Calculated properties

1. orthorhombic SnPSe (#52): TM calculated band gap 1.4 eV
2. tetragonal SnRu₃Cr₂ (#123): DFT-r2SCAN (remark: doubtful: it includes the strain energy of another functional's geometry) E_form 0.2 eV atom⁻¹
3. orthorhombic Ir₃Ta (#59): DFT (LDA) density of electronic states g(E) within roughly 0.4 eV on either side of the Fermi level 0.614 states/eV per atom
4. CrBiSe2 (R-3m), on the lattice of CrBiS2: PBEsol+DMFT largest persistent d-electron local moment in the paramagnet 3.050 μ_B, maximum instantaneous local moment of a d shell 3.293 μ_B
5. hexagonal InRhCe (#189), (0001) biaxial strain, ε = -0.75%: PET-OMat-S (machine-learned potential) total energy per atom referenced to zero strain 0.882 meV atom⁻¹, mean biaxial stress (tension positive) -0.844 GPa
6. tetragonal CuUP₂ (#139), (001) biaxial strain, ε = +1.5%: PET-OMat-S (machine-learned potential) mean atomic volume 17 Å^3/atom
7. tetragonal MgC₂ (#136), +3% equibiaxial strain in (100), other strain components zero: DFT-HSE06 (remark: doubtful) harmonic average of the effective mass of holes over crystal directions 1.345 m0
8. tetragonal SiGeO₄ (#82): DFT-HSE06 electron effective mass m* 0.53 m0